Calculated properties

Compound; Space group; Case; measured; Functional; Calculated direct band gap [eV]
Pb2ZrHfO6; R3m; -; -; RPBE; 3.113
In2GaAlO6; R3; +1.5% uniaxial strain along [11-20]; -; HSE06@PBE; 3.705
CdZnS2; P-4m2; at 3 GPa; -; HSEsol; 2.589
Sb2S3; R-3m; -; Sb2S3 (Pnma): smallest direct gap = 1.72 eV (single crystal, optical absorption); PBE+D3(BJ); 0.189
AgLaNCl; R3m; -; -; LDA (VWN); 2.183
cubic SrZrO3; Pm-3m; at 7.5 GPa; -; GW (G₀W₀@PBE); 5.284
MgCdPb2O4; I4mm; -; -; LDA; 0.199
orthorhombic barium chloride; -; +1.5% biaxial strain in the (100) plane, other dimensions held; -; PBE; 5.123